{"compound": "vacuum-separated Hf0.5Zr0.5O2 (011) slab containing 8 cation planes and constructed from the non-centrosymmetric orthorhombic structure (space group Pca2_1)", "system": "polar c axis, layer-by-layer Hf/Zr ordering, OH⁻ and H⁺ adsorbed on the positive and negative faces respectively, each at 2 per 37 Å²", "method": "r2SCAN+rVV10", "remark": "not checked against measurements; sensitive to the arrangement of H; the k-mesh can miss a band edge", "electron affinity from the bulk CBM at the positive polar surface [eV]": 1.54, "χ (bulk CBM, P⁻ surface) [eV]": 0.68}